{"compound": "Be4CdS2Se3", "space_group": "I-4m2", "method": "PET-OMat-S (machine-learned potential)", "formation energy [eV per atom]": -0.80}
{"compound": "BaCdIn", "space_group": "C2/m", "method": "r2SCAN", "formation energy [eV per atom]": -0.52}
{"compound": "SSe2Sn4Te", "space_group": "P4mm", "method": "PBEsol", "formation energy [eV per atom]": -0.37}
{"compound": "Cr3Cu2S8Sb", "space_group": "R-3m", "method": "HSE06", "formation energy [eV per atom]": -0.76}
{"compound": "AlAsO4", "space_group": "P1", "method": "MACE-MPA-0 (machine-learned potential)", "formation energy [eV per atom]": -2.02, "measured": "AlAsO4 (P3121): formation enthalpy = -1431.1 kJ/mol (298.15 K)"}
{"compound": "Au2SeSiTe3Zn", "space_group": "P1", "method": "r2SCAN", "formation energy [eV per atom]": -0.13}
{"compound": "Fe2Mn3Pt2Ni", "space_group": "Amm2", "method": "PBEsol", "formation energy [eV per atom]": -0.01}
{"compound": "Ag2Cl6NaSc", "space_group": "R3", "method": "HSE06", "formation energy [eV per atom]": -1.55}
{"compound": "Ca2GeSe4", "space_group": "P21/m", "method": "r2SCAN", "formation energy [eV per atom]": -1.38}
{"compound": "Pd2MnGa", "space_group": "Fm-3m", "method": "PBEsol", "formation energy [eV per atom]": -0.43, "measured": "formation enthalpy = -218 kJ/mol (L21)"}
{"compound": "TiPd2Al", "space_group": "P63/mmc", "method": "PET-OMAD-S (machine-learned potential)", "formation energy [eV per atom]": -0.71}
{"compound": "ordered Ga0.5Al0.5Sb", "space_group": "P-4m2", "system": "P-4m2 order with 22% unlike pairs", "method": "PBEsol", "formation energy [eV per atom]": -0.11}